DFT results

ordered Mg<sub>0.5</sub>Hg<sub>0.25</sub>Cd<sub>0.25</sub>Se (I-42m), gap: HSE06, wavelength: 589, thickness: 500; an independent-particle absorption spectrum with spin-orbit coupling (r2SCAN, with HSE06's shift); calculated height of the onset of absorption above the band gap with spin-orbit coupling 0.07 eV; refractive index at 589 nm with spin-orbit coupling 2.67; birefringence at 589 nm with spin-orbit coupling 0.025
zavaritskite (BiOF), gap: HSE06, wavelength: 589, thickness: 500; an independent-particle absorption spectrum with spin-orbit coupling (r2SCAN, with HSE06's shift); calculated height of the onset of absorption above the band gap with spin-orbit coupling 0.53 eV; refractive index at 589 nm with spin-orbit coupling 2.24; birefringence at 589 nm with spin-orbit coupling 0.135
Li<sub>2</sub>PbHfF<sub>8</sub> (I-4), gap: HSE06, wavelength: 589, thickness: 500; an independent-particle absorption spectrum with spin-orbit coupling (r2SCAN, with HSE06's shift); calculated height of the onset of absorption above the band gap with spin-orbit coupling 0.05 eV; refractive index at 589 nm with spin-orbit coupling 1.63; birefringence at 589 nm with spin-orbit coupling 0.013
Bi<sub>2</sub>TeS<sub>2</sub> (R3m), gap: HSE06, wavelength: 589, thickness: 500; an independent-particle absorption spectrum with spin-orbit coupling (r2SCAN, with HSE06's shift); calculated height of the onset of absorption above the band gap with spin-orbit coupling 0.07 eV; refractive index at 589 nm with spin-orbit coupling 5.00; birefringence at 589 nm with spin-orbit coupling 0.017